r²SCAN+D4 predicts that Al<sub>5</sub>N<sub>3</sub>As<sub>2</sub> [#139] has a density of states within about 0.2 eV of the Fermi level of 0.119 states/eV per atom.

DFT-LDA predicts that Hf<sub>5</sub>MoCo<sub>4</sub> [#123] (+1.5% shear, axes [100] and [001]) has a density of states within about 0.2 eV of the Fermi level of 1.006 states/eV per atom, a spin polarisation near the Fermi level of -1.88 % and a largest spin moment on one atom of 0.505 μB.

MS-B86bl predicts that BaVCoP<sub>2</sub> [#119] (in the SrVCoP<sub>2</sub> lattice) has a density of states within about 0.2 eV of the Fermi level of 0.679 states/eV per atom, a spin polarisation near the Fermi level of -10.31 % and a largest spin moment on one atom of 1.166 μB.

hybrid DFT (HSE06) gives Nb3Au [P4/nmm] (on the lattice of Nb3Cu) a density of states within about 0.2 eV of the Fermi level of 0.652 states/eV per atom.

Measurements on CoFe (Pm-3m) find an ordered moment of 3 μB (B2, for Fe, ordered alloy, approximate value, polarised neutron diffraction). DFT-LDA gives B2 CoFe [#221] a density of states within about 0.2 eV of the Fermi level of 1.001 states/eV per atom, a mean Fermi velocity of 3.295 10⁵ m/s, a spin polarisation near the Fermi level of -70.93 % and a largest spin moment on one atom of 2.563 μB.

DFT (PBEsol) gives In<sub>2</sub>AlP<sub>3</sub> [#12] (biaxially strained by +1.5% in the (001) plane) a density of states within about 0.2 eV of the Fermi level of 0.319 states/eV per atom, an energy relative to the unstrained cell of 3.047 meV/atom and a mean in-plane stress, positive in tension of 1.632 GPa.

r²SCAN+D4 gives LuAuSi [#187] (ε = +2.25% along [0001], all other strain components zero) a density of states within about 0.2 eV of the Fermi level of 0.293 states/eV per atom.

DFT (PBEsol) predicts that CoPtSi<sub>2</sub> [#4] has a density of states within about 0.2 eV of the Fermi level of 0.405 states/eV per atom.